hybrid DFT (HSE06) gives the Si_{Y}–Va_{O} pair in cubic Y₂O₃ (Ia3̄, no. 206) (charge +2, spin 1/2, on the Y site with 6 O at a mean 2.28 Å, about C1 symmetry, nucleus: Y with 5 O at 2.19 to 2.46 Å, with the most spin) (remark: hardly checked against measurements for such a metal; the orbital term is left out, and may be large; the isotropic part lacks core polarization) an A_iso(⁸⁹Y) of -84.0 MHz and a ⁸⁹Y uniaxial hyperfine constant (A∥ − a_iso)/2 of -6.03 MHz.